With GGA-PBEsol, we obtain for LiAg [P-3m1] (3 + 3 superlattice) a density of 5.616 g/cm^3, an average nearest-neighbor distance of 2.777 Å, a lattice parameter along the a axis of 2.887 Å, a c of 14.11 Å, a mean bond length at the Li site for 12-fold coordination of 2.916 Å and a mean bond length at the Ag site for 12-fold coordination of 2.855 Å. In experiments on LiAg (CsCl type, Pm-3m), the density is 5.99 g/cm³.